formula, case, functional, remark, result
splitting of chemisorbed Al(CH3)3F into adsorbed Al(CH3)3 and a fluorine adatom on Al-terminated Al3Ti(110), -, optB88-vdW//rev-vdW-DF2, the same calculation in rev-vdW-DF2 missed its lab check, E_a from the adsorbed reactant 0.81 eV
the reaction cyclo[C(C(C)2)CCC(CH3)(O)CHCH]* → cyclo[C(CC)CCC(CH3)(O)CHCH]* + C* on Ru(10-11), -, RPBE//rev-vdW-DF2, -, E_a from the adsorbed reactant 0.74 eV
the reaction NH3* → NH2* + H* on Mo(110) precovered with 5.3 Cl per nm², 1.12 nm² cell, optB88-vdW//rev-vdW-DF2, "the same calculation in rev-vdW-DF2 missed its lab check on clean surfaces' barriers; the layer rearranges into a higher form than its reference, and a lower one may exist", "E_a from the adsorbed reactant 1.05 eV; reverse reaction barrier with respect to separately adsorbed products 1.56 eV; E_TS(covered) − E_TS(clean), both relative to the gas phase 0.38 eV"
reaction CNH2* → NH2* + C* on N-terminated ε-TaN(10-11), -, optB88-vdW//rev-vdW-DF2, the same calculation in rev-vdW-DF2 missed its lab check, E_a from the adsorbed reactant 1.07 eV